DFT results

[LAK on r2SCAN geometries] amorphous InGaZnO4 (a-InGaZnO4), Ga atom (bonded to 4 O; 3.99 Å from the defect) (the higher in coupling of 2 such) at an O vacancy (charge 0; the missing O was bonded to 1 In, 1 Ga and 2 Zn; nearest metals Ga at 1.8 Å, In at 2.3 Å, Zn at 2.5 Å, Zn at 2.5 Å and Zn at 3.2 Å) (remark: such values missed their lab check; a learned potential made the glass): ⁷¹Ga C_Q = 18.6 MHz